Calculated properties

When PdPtGeSi in Pmn21 is calculated with DFT (PBE) (remark: doubtful: it includes the strain energy of another functional's geometry), the enthalpy of mixing ΔH_mix from the Pmn21 end members Pd2GeSi and Pt2GeSi is -19.64 meV atom⁻¹.